Calculations on TaNb (010) (space group Cmmm, no. 65) (13.9 Å thick film) with r2SCAN meta-GGA yield a surface energy of 2.40 J/m². With DFT (PBE), we obtain for the (001) surface of Ni3Sn2Sb2 (space group C2/m) (10.4 Å film) a work function of 4.18 eV.